Simulation summary

With r2SCAN, we obtain for rhombohedral Zr2Cu3In2 [R-3m, no. 166] (in the unit cell of Zr2Ir3In2) a mean distance to the closest neighbouring atom of 2.752 Å and a mean first-shell distance at the Cu site of 2.928 Å. With r2SCAN, we obtain for Ti [P6/mmm] (+1.5% uniaxial strain along [0001], other dimensions held) a mean distance to the closest neighbouring atom of 2.714 Å, a d_min(Ti–first shell) of 2.637 Å and a longest Ti–X distance (X = first-shell neighbor) of 3.002 Å. With r²SCAN+rVV10, we obtain for triclinic MoN2F4 [P-1, no. 2] (under uniaxial strain of +1.6% in the [100] direction, other dimensions fixed) a mean distance to the closest neighbouring atom of 1.689 Å, a d_min(F–first shell) of 1.874 Å and a longest F–X distance (X = first-shell neighbor) of 2.088 Å. Calculations on trigonal BaMgPd2Zn2 [P-3m1, no. 164] (+1% biaxial (11-20) strain at constant perpendicular cell length) with r2SCAN yield a mean distance to the closest neighbouring atom of 2.789 Å, a d_min(Pd–first shell) of 2.569 Å and a longest Pd–X distance (X = first-shell neighbor) of 2.899 Å. Calculations on NiAgTe [F-43m] (on the lattice of NiCuTe) with r2SCAN yield a mean distance to the closest neighbouring atom of 2.523 Å and an average Ag-site bond length (4 nearest neighbors) of 2.523 Å. With r²SCAN+D3(BJ), we obtain for trigonal Zr2SnS2Se4 [P3m1, no. 156] (under uniaxial strain of +2.4% in the [11-20] direction, other dimensions fixed) a mean distance to the closest neighbouring atom of 2.636 Å, a d_min(S–first shell) of 2.565 Å and a longest S–X distance (X = first-shell neighbor) of 2.629 Å. Calculations on monoclinic LiVF6 [C2/m, no. 12] (under uniaxial strain of +2.4% in the [001] direction, other dimensions fixed) with r2SCAN yield a mean distance to the closest neighbouring atom of 1.806 Å, a d_min(V–first shell) of 1.780 Å and a longest V–X distance (X = first-shell neighbor) of 1.781 Å. With r2SCAN, we obtain for YGe3 [Cmcm] (+2% uniaxial strain along [010], other dimensions held) a mean distance to the closest neighbouring atom of 2.620 Å, a d_min(Y–first shell) of 2.983 Å and a longest Y–X distance (X = first-shell neighbor) of 3.308 Å. With r2SCAN, we obtain for cubic antiperovskite Mg3NSb (+1.6% biaxial (001) strain at constant perpendicular cell length) a mean distance to the closest neighbouring atom of 2.368 Å, a d_min(Sb–first shell) of 3.093 Å and a longest Sb–X distance (X = first-shell neighbor) of 3.118 Å. With r2SCAN, we obtain for tetragonal MgHgGe2As4 [I-4, no. 82] (under uniaxial strain of +2.4% in the [001] direction, other dimensions fixed) a mean distance to the closest neighbouring atom of 2.509 Å, a d_min(As–first shell) of 2.462 Å and a longest As–X distance (X = first-shell neighbor) of 2.670 Å. With r2SCAN, we obtain for tetragonal Bi2O2Se (bismuth oxyselenide) [I4/mmm, no. 139] (+1.2% [100]/[001] shear strain) a mean distance to the closest neighbouring atom of 2.502 Å, a d_min(O–first shell) of 2.311 Å and a longest O–X distance (X = first-shell neighbor) of 2.332 Å. With r2SCAN, we obtain for tetragonal HfNb2N [P4/nmm, no. 129] (+3% biaxial (001) strain at constant perpendicular cell length) a mean distance to the closest neighbouring atom of 2.341 Å, a d_min(N–first shell) of 2.169 Å and a longest N–X distance (X = first-shell neighbor) of 2.387 Å. With r2SCAN, we obtain for NbCo2Zn [Fm-3m] (+2.4% biaxial strain in the (001) plane, other dimensions held) a mean distance to the closest neighbouring atom of 2.589 Å, a d_min(Zn–first shell) of 2.589 Å and a longest Zn–X distance (X = first-shell neighbor) of 2.589 Å. With r2SCAN, we obtain for HfTiGe2O8 [Cmm2] (on the lattice of HfSnGe2O8) a mean distance to the closest neighbouring atom of 1.934 Å and an average Ti-site bond length (6 nearest neighbors) of 1.995 Å. With r2SCAN, we obtain for Hg2Cd4SeTe5 [P3m1] (on the lattice of Hg2Zn4SeTe5) a mean distance to the closest neighbouring atom of 2.669 Å and an average Cd-site bond length (4 nearest neighbors) of 2.692 Å. With r2SCAN, we obtain for tetragonal RbAgCaH4 [I4mm, no. 107] (in the unit cell of RbKCaH4) a mean distance to the closest neighbouring atom of 2.141 Å and an average Ag-site bond length (9 nearest neighbors) of 3.293 Å. Calculations on Al4N3P [Cm] (+0.75% shear strain between [010] and [100]) with HSE06 yield a mean distance to the closest neighbouring atom of 1.955 Å, a d_min(P–first shell) of 2.188 Å and a longest P–X distance (X = first-shell neighbor) of 2.230 Å. With PBEsol, we obtain for rhombohedral YInS2 [R-3m, no. 166] (in the unit cell of ScInS2) a mean distance to the closest neighbouring atom of 2.737 Å and an average Y-site bond length (6 nearest neighbors) of 2.658 Å. With r2SCAN, we obtain for tetragonal Hg4SeTe3 [P-4m2, no. 115] (in the unit cell of Cd4SeTe3) a mean distance to the closest neighbouring atom of 2.779 Å and an average Hg-site bond length (4 nearest neighbors) of 2.795 Å. With r2SCAN, we obtain for trigonal HfTaGaC [P-3m1, no. 164] (+1% biaxial (11-20) strain at constant perpendicular cell length) a mean distance to the closest neighbouring atom of 2.382 Å, a d_min(Hf–first shell) of 2.246 Å and a longest Hf–X distance (X = first-shell neighbor) of 2.255 Å. With r2SCAN, we obtain for rhombohedral Ir2Cu2Ni [R-3m, no. 166] (in the unit cell of Ir2Cu2Pd) a mean distance to the closest neighbouring atom of 2.608 Å and an average Ni-site bond length (12 nearest neighbors) of 2.624 Å. With r²SCAN+rVV10, we obtain for InGeSbSe4 [R3m] (+2.25% shear strain between [11-20] and [0001]) a mean distance to the closest neighbouring atom of 2.704 Å, a d_min(In–first shell) of 2.678 Å and a longest In–X distance (X = first-shell neighbor) of 2.903 Å. With HSE06, we obtain for AlTaO4 [F-43m] (on the lattice of AlVO4) a mean distance to the closest neighbouring atom of 1.675 Å and an average Ta-site bond length (4 nearest neighbors) of 1.780 Å. With r²SCAN+D3(BJ), we obtain for orthorhombic AtCl3 [Cmc21, no. 36] (+5.4% [100]/[001] shear strain) a mean distance to the closest neighbouring atom of 2.535 Å, a d_min(At–first shell) of 2.460 Å and a longest At–X distance (X = first-shell neighbor) of 2.769 Å. Calculations on tetragonal Ba2La2InGa3Al4 [I4mm, no. 107] (in the unit cell of Ba2Sr2InGa3Al4) with PBEsol yield a mean distance to the closest neighbouring atom of 2.915 Å and an average La-site bond length (8 nearest neighbors) of 3.239 Å. Calculations on monoclinic BaGeAs2O8 [C2/m, no. 12] (-0.5% (001) biaxial strain) with HSE06 (remark: doubtful: two programs disagree under PBEsol) yield a mean distance to the closest neighbouring atom of 1.779 Å, a d_min(As–first shell) of 1.655 Å and a longest As–X distance (X = first-shell neighbor) of 1.702 Å. With r2SCAN, we obtain for cubic HgAt [F-43m, no. 216] (in the unit cell of AgAt) a mean distance to the closest neighbouring atom of 2.928 Å and an average Hg-site bond length (4 nearest neighbors) of 2.928 Å. With r2SCAN, we obtain for orthorhombic SrAl2S2Se2 [Cccm, no. 66] (in the unit cell of SrGa2S2Se2) a mean distance to the closest neighbouring atom of 2.435 Å and an average Al-site bond length (4 nearest neighbors) of 2.338 Å. Calculations on rhombohedral CuSc2O [R3m, no. 160] (+3% biaxial (0001) strain at constant perpendicular cell length) with r2SCAN yield a mean distance to the closest neighbouring atom of 2.405 Å, a d_min(Sc–first shell) of 2.260 Å and a longest Sc–X distance (X = first-shell neighbor) of 2.356 Å. Calculations on LaYPt2 [Amm2] (+1.6% biaxial strain in the (001) plane, other dimensions held) with r2SCAN yield a mean distance to the closest neighbouring atom of 2.970 Å, a d_min(Y–first shell) of 3.010 Å and a longest Y–X distance (X = first-shell neighbor) of 3.098 Å. With HSE06, we obtain for rhombohedral Zn2TiSnO6 [R3, no. 146] (in the unit cell of Zn2TiGeO6) a mean distance to the closest neighbouring atom of 1.907 Å and an average Sn-site bond length (6 nearest neighbors) of 2.013 Å. With HSE06+D3, we obtain for ZrSe2Br2 [C2/m] (-3.6% biaxial strain in the (001) plane, other dimensions held) a mean distance to the closest neighbouring atom of 2.529 Å, a d_min(Zr–first shell) of 2.676 Å and a longest Zr–X distance (X = first-shell neighbor) of 2.776 Å.